Task: estimate the HSE06 result for Ta2NbWC4 (R3m).
Answer: density of states N(E) averaged over approximately E_F ± 0.2 eV 0.293 states/eV per atom